## zinc-blende GaAs in F-43m, interstitial W, charge +2, spin 1, about C3v symmetry, nucleus: As with 4 Ga at 2.46 to 2.55 Å and 1 W at 2.85 Å, 2.85 Å from the atom with the most spin, mean of 3 alike
DD-PBE0 on HSE06 geometries results
quadrupole coupling eQVzz/h of ⁷⁵As: 59.8 MHz
net spin on the atom (in its Voronoi cell): 0.027 electrons